MgMn3AuSn (space group R3m)
functional: r2SCAN
remark: not the ground state; doubtful: the cell and its end members may not have kept one structure
enthalpy of mixing ΔH_mix from the F-43m end members MgMn4Sn and MgAu4Sn: 117.5 meV per atom